Within rev-vdW-DF2, AlB3N3P (P-6m2) is found to have a threshold energy for strong absorption (10 per micrometer) of 2.079 eV, a reflectivity at 589 nm of 27.95 %, a n(589 nm) of 3.159, an Im(ñ) at 589 nm of 0.490, a n(193 nm) of 1.973 and an Im(ñ) at 193 nm of 1.498.